Formula & Symmetry & Case & Functional & Result & experiment \\
\hline
CdTe & P42/mnm & sheared by +2.25% between the [001] and [110] axes & DFT-PBEsol & calculated minimum direct energy gap 0.785 eV & unstrained CdTe (F-43m): band gap 1.5 eV (bulk) \\
La3CuZrS7 & P63 & ε_biax = -2.4% in the (10-10) plane & vdW-DF-C09 & calculated minimum direct energy gap 1.905 eV & - \\
MgScInSiO6 & R3 & on the lattice of MgAlInSiO6 & DFT-HSE06 & calculated minimum direct energy gap 5.699 eV & - \\
Na2K2ZnBi2 & R-3m & - & DFT-HSE06 & calculated minimum direct energy gap 0.786 eV; m_h* (harmonic average over directions) 0.797 m_e & - \\